{"compound": "bare Rh(111)", "system": "surface Rh atom (bonded to 9 Rh, and to As of the adsorbate; 0.1 Å above the adsorbate-free surface's top heavy atom) beside intact adsorbed AsH3, coverage 1.01 per nm²", "method": "r2SCAN on r2SCAN+rVV10 geometries", "remark": "at best metastable, as a reacted form is lower", "Bader atomic charge q(Rh) in the electronic ground state [e]": -0.13, "Bader charge of Rh with the core hole (hole charge included) [e]": -0.22}